Computed values

* CsPO3 (P-421c): r²SCAN0 computed E_g (direct) 7.58 eV, D_calc 3.23 g/cc, energy relative to competing phases 39 meV per atom